{"compound": "chalcopyrite ZnGeP2", "space_group": "I-42d", "system": "(110) surface, 5.8 Å film", "method": "DFT-PBE", "E_surf [J/m²]": 0.76}
{"compound": "In2 N1 P1(11-20) slab", "space_group": "No. 156", "system": "7.8 Å film", "method": "DFT-PBE", "E_surf [J/m²]": 0.37}
{"compound": "Mn2 Ni1 Zn1(110) slab", "space_group": "No. 123", "system": "6.2 Å film", "method": "DFT-PBE", "E_surf [J/m²]": 1.51}
{"compound": "Mg1 Se3 Zn2(010) slab", "space_group": "No. 44", "system": "18.3 Å film", "method": "MACE-MPA-0 (machine-learned potential)", "E_surf [J/m²]": 0.29}
{"compound": "Mn1 S2(001) slab", "space_group": "No. 227", "system": "9.3 Å film", "method": "DFT-PBEsol", "E_surf [J/m²]": 0.59}
{"compound": "HfVO4", "space_group": "P21/c", "system": "(001) surface, 5.1 Å film", "method": "PET-OMat-S (machine-learned potential)", "E_surf [J/m²]": 1.04}
{"compound": "Al1 Ga1 In1 Sb3(11-20) slab", "space_group": "No. 156", "system": "4.4 Å film", "method": "PBE+D3", "remark": "doubtful: it includes the strain energy of another functional's geometry", "E_surf [J/m²]": 0.52}
{"compound": "Cu1 Hf2 Ni1(010) slab", "space_group": "No. 38", "system": "6.4 Å film", "method": "CHGNet 0.3.0 (machine-learned potential)", "E_surf [J/m²]": 1.39}
{"compound": "Al1 As2 Ga2 P1(100) slab", "space_group": "No. 44", "system": "8.0 Å film", "method": "DFT (r2SCAN)", "remark": "doubtful: it includes the strain energy of another functional's geometry", "E_surf [J/m²]": 0.81}
{"compound": "Cr1 Si2(0001) slab", "space_group": "No. 181", "system": "6.4 Å film", "method": "SevenNet-0 (machine-learned potential)", "E_surf [J/m²]": 1.70}
{"compound": "C40 NbSi2", "space_group": "P6422", "system": "(0001) surface, 8.8 Å film", "method": "DFT-PBEsol", "E_surf [J/m²]": 2.50}
{"compound": "WGeSi", "space_group": "I4mm", "system": "(110) surface, 6.9 Å film", "method": "DFT-PBEsol", "E_surf [J/m²]": 2.21}
{"compound": "Ga1 In3 P4(010) slab", "space_group": "No. 8", "system": "8.1 Å film", "method": "DFT (r2SCAN)", "E_surf [J/m²]": 0.63}
{"compound": "Hf1 N2 Zr1(010) slab", "space_group": "No. 12", "system": "8.1 Å film", "method": "DFT-PBE", "E_surf [J/m²]": 2.68}
{"compound": "ScAlO3", "space_group": "R3c", "system": "(11-20) surface, 7.7 Å film", "method": "DFT (LDA)", "remark": "doubtful: it includes the strain energy of another functional's geometry", "E_surf [J/m²]": 2.02}
{"compound": "geikielite (MgTiO3)", "space_group": "No. 148", "system": "(0001) slab, 9.4 Å film", "method": "rigid-ion Morse (force field)", "E_surf [J/m²]": 2.23}